Simulation summary

Within hybrid DFT (HSE06), an As dangling bond (back-bonded to two Ga) near the Al2O3/As-terminated GaAs(001) interface (0.7 Å into the GaAs from interface 1, the upper As-terminated (001) face of GaAs against Al2O3, total charge 0, reaction: As-H + H′2 → As-H′ + HH′) (remark: one path at one site in one model; an end point may not be fully relaxed; not checked against measurements) is found to have an energy of the final state relative to the neutral passivated site alone and H2 in the gas of 0.38 eV.